DFT results

Crystal; Space group; System; Functional; Remark; Electronic density of states near the Fermi level (within about 0.4 eV) [states/eV per atom]
rhombohedral Bi; R-3m; Pb substituting for Bi, 1 in 32; GGA-PBEsol; doubtful; 0.319
hexagonal Au3Ag3Ga; P63/m, #176; lead at the gallium position, 1 in 4; GGA-PBEsol; -; 0.289
orthorhombic Zr5TiZn6; Cmmm, #65; -; r²SCAN; -; 0.487
monoclinic MgLaCu2Si2; C2/m, #12; neutral lanthanum vacancy, 24-atom cell; r2SCAN+rVV10+SOC; -; 0.357